[r²SCAN] tetragonal MgCdSn2P4 (#82): electronic contribution to the dielectric constant from r2SCAN = 9.21
[r²SCAN] trigonal MgZn4Se5 (#156): electronic contribution to the dielectric constant from r2SCAN = 5.86
[r²SCAN] tetragonal Al2SiTe (#122): electronic contribution to the dielectric constant from r2SCAN = 9.71
[r²SCAN] cubic CuInAl4S8 (#216): electronic contribution to the dielectric constant from r2SCAN = 6.35
[r²SCAN] hexagonal BaGeTeO6 (#188): electronic contribution to the dielectric constant from r2SCAN = 3.25
[r²SCAN] BaTi2O5 (C2): electronic contribution to the dielectric constant from r2SCAN = 4.89
[r²SCAN] ZnAl2Se4 (I-4): electronic contribution to the dielectric constant from r2SCAN = 5.71
[r²SCAN] As2SeS2 (P21/c): electronic contribution to the dielectric constant from r2SCAN = 8.29
[r²SCAN] orthorhombic Ba3NbAs3O (#62): electronic contribution to the dielectric constant from r2SCAN = 6.92
[r²SCAN] rhombohedral HgGa4As4S (#160): electronic contribution to the dielectric constant from r2SCAN = 11.24
[r²SCAN] HfGeO4 (I41/a): electronic contribution to the dielectric constant from r2SCAN = 4.33
[r²SCAN] monoclinic LiGe3SbTe5 (#8): electronic contribution to the dielectric constant from r2SCAN = 29.34
[r²SCAN] SrBiO3 (P21/c): electronic contribution to the dielectric constant from r2SCAN = 6.99
[r²SCAN] chalcopyrite AgGaSe2 (I-42d): electronic contribution to the dielectric constant from r2SCAN = 7.77; vs experimental value: electronic permittivity = 6.8 (chalcopyrite)
[r²SCAN] tetragonal Bi2OS2 (#129): electronic contribution to the dielectric constant from r2SCAN = 13.33
[r²SCAN] monoclinic GaNbO4 (#12): electronic contribution to the dielectric constant from r2SCAN = 4.21
[r²SCAN] monoclinic AgMgGaTe3 (#8): electronic contribution to the dielectric constant from r2SCAN = 7.93
[r²SCAN] β-Ge3N4: electronic contribution to the dielectric constant from r2SCAN = 4.77
[r²SCAN] TlAlTe2 (I4/mcm): electronic contribution to the dielectric constant from r2SCAN = 9.74
[r²SCAN] ZnCN2 (I-42d): electronic contribution to the dielectric constant from r2SCAN = 3.47
[r²SCAN] tetragonal InSn2Br5 (#140): electronic contribution to the dielectric constant from r2SCAN = 6.01
[r²SCAN] orthorhombic CaScO(BO3) (#62): electronic contribution to the dielectric constant from r2SCAN = 3.35
[r²SCAN] Hf2ZrN4 (Cmcm): electronic contribution to the dielectric constant from r2SCAN = 10.74
[r²SCAN] NaGeN (P63mc): electronic contribution to the dielectric constant from r2SCAN = 6.30
[r²SCAN] monoclinic CdZn2Te3 (#9): electronic contribution to the dielectric constant from r2SCAN = 7.79
[r²SCAN] olivine-type CaYGaO4 (Pnma): electronic contribution to the dielectric constant from r2SCAN = 3.42
[r²SCAN] Gd2S3-type Sc2O3 (#62): electronic contribution to the dielectric constant from r2SCAN = 5.17; vs experimental value: Sc2O3 (Ia-3): electronic permittivity = 4 (square of refractive index)
[r²SCAN] tetragonal HfZr3O8 (#121): electronic contribution to the dielectric constant from r2SCAN = 4.99
[r²SCAN] tetragonal Al2GeTe (#122): electronic contribution to the dielectric constant from r2SCAN = 10.04
[r²SCAN] trigonal Cd3O(OH)4 (#164): electronic contribution to the dielectric constant from r2SCAN = 3.68
[r²SCAN] chalcopyrite CuInTe2: electronic contribution to the dielectric constant from r2SCAN = 11.76; vs experimental value: electronic permittivity = 9.3
[r²SCAN] Al2S3 (R-3c): electronic contribution to the dielectric constant from r2SCAN = 6.43